| Compound | Space group | Theory | Average volume per atom [A^3/atom] |
|---|---|---|---|
| Pb2SiO6 | Ibam | r2SCAN meta-GGA | 16.7 |